Simulation summary

gas-phase dissociative ionization e⁻ + Sb(iPr)Cl2 → SbCl2⁺ + iPr + 2 e⁻; PBE0-D3(BJ)//ωB97X-D3(BJ) (remark: not checked against measurements); thermochemical onset at 0 K: 10.53 eV